Simulation summary

When ScGaAl2O6 [Cm] is calculated with G0W0 from r2SCAN, the calculated smallest vertical QP gap minus fundamental QP gap (G₀W₀ without e–h interaction) is 0.11 eV. When Mg2AlNbO6 [R3] is calculated with G0W0 from r2SCAN, the calculated smallest vertical QP gap minus fundamental QP gap (G₀W₀ without e–h interaction) is 0.01 eV. When orthorhombic Ge3 O8 Si1 [Cmmm] is calculated with G0W0 from r2SCAN, the calculated smallest vertical QP gap minus fundamental QP gap (G₀W₀ without e–h interaction) is 0.00 eV. We ran G0W0 from r2SCAN on β-NaFeO2-type LiInSe$_{2}$ and found that its calculated smallest vertical QP gap minus fundamental QP gap (G₀W₀ without e–h interaction) is 0.00 eV. We ran G0W0 from r2SCAN on monoclinic Ca1 F5 Tl1 [C2/c] and found that its calculated smallest vertical QP gap minus fundamental QP gap (G₀W₀ without e–h interaction) is 0.29 eV. We ran G0W0 from r2SCAN on orthorhombic F7 Mg1 Na1 Si1 [Imma] and found that its calculated smallest vertical QP gap minus fundamental QP gap (G₀W₀ without e–h interaction) is 0.00 eV. We ran G0W0 from r2SCAN on rhombohedral Hf1 Li1 Mg1 Nb1 O6 [R3] and found that its calculated smallest vertical QP gap minus fundamental QP gap (G₀W₀ without e–h interaction) is 0.03 eV. We ran G0W0 from r2SCAN on monoclinic Nb1 O4 Sb1 [P2$_{1}$/c] and found that its calculated smallest vertical QP gap minus fundamental QP gap (G₀W₀ without e–h interaction) is 0.04 eV.